{"formula": "tetragonal Pd₁₂In₃Bi", "sg": "P4/mmm, tetragonal", "xc": "r2SCAN meta-GGA", "L*": 84, "colour parameter a*": -1, "CIELAB b*": 1, "C*": 1}